r2SCAN+rVV10 run on Y8Si3Te4S [#166] finished: electric field gradient Vzz at Si = -0.26 ×10²¹ V/m², ηQ(Si) = 0.90, electric field gradient Vzz at S = 0.35 ×10²¹ V/m², ηQ(S) = 0.00, S quadrupolar coupling constant CQ (absolute value) = 0.588 MHz, highest NQR transition frequency for S = 0.294 MHz
r²SCAN run on Ag4BiF10 (silver bismuth fluoride) [#87] finished: electric field gradient Vzz at Ag = -16.5 ×10²¹ V/m², ηQ(Ag) = 0.26, electric field gradient Vzz at Bi = -1.93 ×10²¹ V/m², ηQ(Bi) = 0.00, Bi quadrupolar coupling constant CQ (absolute value) = 19.7 MHz, highest NQR transition frequency for Bi = 3.28 MHz
r2SCAN+U run on BiNiSbO6 [P42nm] finished: electric field gradient Vzz at Bi = -12.0 ×10²¹ V/m², ηQ(Bi) = 0.80, Bi quadrupolar coupling constant CQ (absolute value) = 123 MHz, highest NQR transition frequency for Bi = 19.3 MHz, electric field gradient Vzz at Ni = -1.28 ×10²¹ V/m², ηQ(Ni) = 0.24
r²SCAN run on Ca2Ni4CuGe3 [P-4m2] finished: electric field gradient Vzz at Ca = 0.49 ×10²¹ V/m², ηQ(Ca) = 0.12, Ca quadrupolar coupling constant CQ (absolute value) = 0.483 MHz, highest NQR transition frequency for Ca = 0.103 MHz, electric field gradient Vzz at Cu = 1.49 ×10²¹ V/m², ηQ(Cu) = 0.00
r2SCAN+U+rVV10 run on NaCuCl3 (sodium copper chloride) [#2] finished: electric field gradient Vzz at Na = 0.46 ×10²¹ V/m², ηQ(Na) = 0.44, Na quadrupolar coupling constant CQ (absolute value) = 1.16 MHz, highest NQR transition frequency for Na = 0.598 MHz, electric field gradient Vzz at Cu = -12.7 ×10²¹ V/m², ηQ(Cu) = 0.01
r2SCAN+U run on ZnCrF6 (zinc chromium fluoride) [#148] finished: electric field gradient Vzz at Zn = -0.49 ×10²¹ V/m², ηQ(Zn) = 0.00, Zn quadrupolar coupling constant CQ (absolute value) = 1.44 MHz, highest NQR transition frequency for Zn = 0.432 MHz, electric field gradient Vzz at Cr = 10.5 ×10²¹ V/m², ηQ(Cr) = 0.00
r²SCAN run on Pd2AuBi [P4/mmm] finished: electric field gradient Vzz at Pd = -0.85 ×10²¹ V/m², ηQ(Pd) = 0.00, Pd quadrupolar coupling constant CQ (absolute value) = 13.6 MHz, highest NQR transition frequency for Pd = 4.09 MHz, electric field gradient Vzz at Bi = 8.92 ×10²¹ V/m², ηQ(Bi) = 0.00
r²SCAN run on CeCoSb2 (cerium cobalt antimonide) [#129] finished: electric field gradient Vzz at Co = -2.19 ×10²¹ V/m², ηQ(Co) = 0.00, Co quadrupolar coupling constant CQ (absolute value) = 22.2 MHz, highest NQR transition frequency for Co = 4.76 MHz
r²SCAN run on Ti2NbSi (titanium niobium silicide) [#63] finished: electric field gradient Vzz at Ti = -1.61 ×10²¹ V/m², ηQ(Ti) = 0.05, Ti quadrupolar coupling constant CQ (absolute value) = 9.59 MHz, highest NQR transition frequency for Ti = 2.05 MHz, electric field gradient Vzz at Nb = -6.74 ×10²¹ V/m², ηQ(Nb) = 0.90
r²SCAN run on Mn2Au8Zn intermetallic [#12] finished: electric field gradient Vzz at Mn = -0.59 ×10²¹ V/m², ηQ(Mn) = 0.80, Mn quadrupolar coupling constant CQ (absolute value) = 4.72 MHz, highest NQR transition frequency for Mn = 1.29 MHz, electric field gradient Vzz at Zn = 1.14 ×10²¹ V/m², ηQ(Zn) = 0.23
r²SCAN run on Y2SeS [#160] finished: electric field gradient Vzz at Se = 2.14 ×10²¹ V/m², ηQ(Se) = 0.00, electric field gradient Vzz at S = -0.90 ×10²¹ V/m², ηQ(S) = 0.00, S quadrupolar coupling constant CQ (absolute value) = 1.51 MHz, highest NQR transition frequency for S = 0.756 MHz
r²SCAN run on VNi12Si3 [P4/mmm] finished: electric field gradient Vzz at V = 2.03 ×10²¹ V/m², ηQ(V) = 0.00, V quadrupolar coupling constant CQ (absolute value) = 2.55 MHz, highest NQR transition frequency for V = 0.547 MHz